Crystal	Space group	Method	Theoretical optical absorption onset relative to Eg [eV]	Direct-transition absorption onset at α = 10 × 10⁴ cm⁻¹ [eV]	Absorption coefficient at 589 nm from direct transitions [per μm]	Ideal solar cell efficiency for a 0.5 μm thick absorber with direct absorption only [%]
Na4Pa3NbN8	R-3m	r2SCAN shifted to the HSE06 gap	0.38	3.05	0.00	5.0